FeCoNi6B4 (iron cobalt nickel boride) [#38] (at 4 gigapascals) was studied in r2SCAN meta-GGA, where its net magnetization equals 0.38 μB per atom.
the Ta-Cr-Ir compound TaCrIr6 [#123] was studied in DFT-LDA, where its net magnetization equals 0.13 μB per atom.
ordered Ag2FeSnSe3.5S0.5 [#6] (at 2 gigapascals) was studied in HSE12s, where its net magnetization equals 0.00 μB per atom.
Within PBE+U, Ruddlesden-Popper Sr3Mn2O7 is found to have a net magnetization of 0.00 μB per atom.